First-principles data

crystal	symmetry	case	functional	remark	result
isolated Mg adatom on H-passivated Si(111) with one H per top-layer Si atom	-	-	transition-state theory on HSE06//r2SCAN+rVV10	the same calculation in r2SCAN+rVV10 missed its lab check on barriers; the prefactor is assumed, and may be tenfold off; only a scale, as the barrier is under 3 kT	site-to-site jump frequency per path along the easiest direction at 25 °C 5.3e+12 s⁻¹; site-to-site jump frequency per path along the easiest direction at 100 °C 6.9e+12 s⁻¹; site-to-site jump frequency per path along the easiest direction at 250 °C 1e+13 s⁻¹; site-to-site jump frequency per path along the easiest direction at 400 °C 1.3e+13 s⁻¹
reaction Pt(CH3)3(Cp)* → Pt(CH3)3* + (Cp)* on Pt(111)	-	-	harmonic transition-state theory on RPBE//rev-vdW-DF2	only an estimate, as no saddle converged	300 °C reverse rate constant per site at unit coverages, log10(k/s⁻¹) -9.5; log10 of the reactive sticking probability at 300 °C -15.3
ZnInGaO4 (IGZO)	R3m	Si-on-Zn substitution (Si_Zn), ordered host, 1×10²⁰ defects per cm³ in charge state +2, excluding free-carrier scattering	r2SCAN + T-matrix and Boltzmann transport	this method missed its lab check on dopants that give free carriers; the real, disordered material conducts heat much less well	average mass-only phonon-defect scattering rate at 1.5 THz 0.16 ns⁻¹
TiN (titanium(III) nitride)	Fm-3m	Cu randomly substituted for Ti, 6% of Ti sites, equivalent to 2.9 per 100 total lattice sites	LDA on PBEsol geometries	-	electronic density of states at the Fermi energy, N(EF) 0.38 states/(eV atom)
Ru(0001), with a quarter layer of O in hcp hollows (2×2)	-	C atom (bonded to H, 2 C and Ni; one of 4 alike) of intact adsorbed NiCp2, coverage 0.99 per nm²	r2SCAN ΔSCF on r2SCAN+rVV10 geometries	not checked against measurements; partly dissociated, with a bond stretched by over 18%	EB(C 1s) + Φ(adsorbate-free surface) − EB(C 1s of C bonded to 4 H in gas-phase CH4) -2.04 eV; initial-state C 1s binding energy shift (vs. C bound to 4 H in gaseous CH4, work function of the adsorbate-free surface added) 1.96 eV; final-state (FS) term of the C 1s CLS (ref. C bound to 4 H in CH4 gas, adsorbate-free surface WF added) -4.00 eV
Nb in place of one Ti atom in the top plane of the Si/Ti-terminated C54-TiSi2(131) surface	-	axes a < b < c	rev-vdW-DF2	-	Δz of Nb from the topmost clean-surface atoms (positive outward) -0.06 Å; Nb off-centering distance 0.03 Å; nearest-neighbor Nb–Si distance 2.56 Å; nearest-neighbor Nb–Ti distance 3.09 Å; net Bader charge of Nb 0.70 e; maximum displacement of the host atoms 0.04 Å
Al(C2H5)2(dmap) adsorbed on Al-terminated Ni2Al3(10-11)	-	dmap: 1-dimethylamino-2-propoxide	rev-vdW-DF2	this method missed its lab check on binding energies	harmonic Gibbs free energy of adsorption at 10 Pa and 200 °C -0.52 eV; harmonic Gibbs free energy of adsorption at 10 Pa and 300 °C -0.23 eV; harmonic Gibbs free energy of adsorption at 10 Pa and 400 °C 0.06 eV
amorphous Ga-Zn oxide (Ga:Zn = 1:1)	-	Zn atom (bonded to 3 O; to 5 O without the defect; 2.79 Å from the defect) at an O vacancy holding two H (charge +2; as one H on metal and a hydroxyl; the missing O was bonded to 2 Ga and 1 Zn; nearest metals Ga at 1.8 Å, Zn at 2.2 Å, Ga at 2.9 Å, Zn at 3.1 Å and Ga at 3.2 Å)	LAK on r2SCAN geometries	such values missed their lab check; a learned potential made the glass	⁶⁷Zn quadrupolar coupling constant C_Q 55.2 MHz
amorphous InZnO_x (In/Zn = 1/1)	-	O atom (bonded to 2 In and 2 Zn; 3.07 Å from the defect) at an O vacancy holding two H (charge +2; as one H on metal and a hydroxyl; the missing O was bonded to 3 In and 1 Zn; nearest metals Zn at 1.8 Å, In at 2.2 Å, In at 2.3 Å, In at 2.8 Å and In at 3.0 Å)	LAK on r2SCAN geometries	such values missed their lab check; a learned potential made the glass	¹⁷O C_Q -3.46 MHz
zinc-blende SiGe	F-43m	Ga on Si's site next to Ga on Si's site, an ordered alloy, charge -1, spin 1/2, about C2v symmetry, nucleus: Ge with 2 Si at 2.37 Å and 2 Ga at 2.44 Å, with the most spin	PBEsol on HSE06 geometries	the cell is far too small for this state	Voronoi atomic spin population ρ 0.069 electrons
reaction SiH3N(CH3)2* → N(CH3)2* + SiH3* on Si-terminated CoSi2(111) precovered with 6.3 CH2CHCH2 per nm²	-	in-plane cell area 1.12 nm²	harmonic transition-state theory on optB88-vdW//rev-vdW-DF2	the same calculation in rev-vdW-DF2 missed its lab check on clean surfaces' barriers; the barrier may be too high, as the path starts above the reactants' lowest state; the surface itself rearranges; the layer rearranges into a higher form than its reference, and a lower one may exist; the search may have missed a lower arrangement of the layer; the barrier may be too low, as DFT didn't follow the whole path; a lower path may have been missed; may be too fast, as any rise to the separated fragments isn't counted	log10 of the reactive sticking coefficient at 300 °C, neglecting site blocking by the layer -64.7
V_O defect in the interface region of HfO2 on GaN(0001)	-	depth 1.9 Å in a-HfO2 from interface 2 with the N face (000-1) of GaN, site with 2 Hf neighbours	HISS	one site in one model; shallow levels aren't counted; a nearby site is lower; a lower state of another sort isn't counted; includes a wider rearrangement of the stack; a lower structure may be missing	lowest-energy charge state with the Fermi level at the GaN valence band edge 2 e; most stable defect charge when the Fermi energy is at the bottom of the GaN conduction band -1 e